[r2SCAN+rVV10] ZrCp(NMe2)3 adsorbed on bare monoclinic ZrO2(-111), 0.75 intact molecules per nm²: shortest bond from adsorbate N to surface Zr = 2.40 Å, shortest bond from adsorbate Zr to surface O = 2.13 Å, largest change in Zr-N bond length on adsorption = 0.262 Å, largest change in Zr-C bond length on adsorption = 0.093 Å, largest change in C-N bond length on adsorption = 0.028 Å